DFT results

formula	system	functional	remark	lower limit of log10 of the uptake rate on Mo(110) over that on SiOCH (150 °C)	upper limit of log10 of the uptake rate on Mo(110) over that on SiOCH (150 °C)
clean Mo(110) vs. methylated amorphous SiO₂ as a proxy for SiOCH, with Si-CH₃ and OH densities of 2.8 and 1.4 nm⁻²	initial uptake of bis(ethylcyclopentadienyl)ruthenium after the inhibitor ethanol (100 Pa; a layer with a one-molecule gap in each cell wherever it stays), precursor pressure of 10 Pa	transition-state theory on rev-vdW-DF2//r²SCAN+rVV10 (no better than guessing on published processes)	this method missed its lab check on sticking probabilities; first steps on ideal surfaces, not a film's selectivity; one patch of a glass that a learned potential made; the limits are for a further step that takes 1 s or no time; the slab may have a lower form; this approach missed its lab check on selectivity; uptake on Mo(110) is rough; uptake on SiOCH is rough	9.0	11.9